Computed values

Within PET-OMat-S (machine-learned potential), the (11-20) surface of CuGaTe2 (R-3m) (6.1 Å film) is found to have a specific surface energy of 0.33 J m⁻².

monoclinic CoNiSi2 (001) (P2_1, No. 4) (13.3 Å film) was studied in PET-OMat-S (machine-learned potential), where its specific surface energy equals 1.14 J m⁻².